Simulation summary

PET-OMAD-S (machine-learned potential) gives Zr substituting for Sc (11-fold site) in Sc4Pt2Zn (R-3m) (1 in 16) a substitution energy of 0.54 eV.
r2SCAN+rVV10 predicts that Nb substituting for Pb (6-fold site) in Pb3O4 (P42/mbc) (1 in 12) (remark: doubtful) has a total spin moment ms of the cell of 0.500 Bohr magnetons and a largest atomic spin magnetic moment of 0.090 Bohr magnetons.